Computed values

slab model of the antipolar orthorhombic Pbca HfO2 (211) surface (free-standing, 2 cation layers), orientation given in the axes of a 10.0 × 5.2 × 5.0 Å cell, both faces clean
functional: r²SCAN+rVV10
remark: not checked against measurements
surface stress f along the 7.25 Å cell axis (f > 0 for tension): 4.07 N/m
surface stress perpendicular to the 7.25 Å cell edge (tensile positive): 3.88 N/m
shear surface stress along the 7.25 Å cell edge (absolute value): 0.24 N/m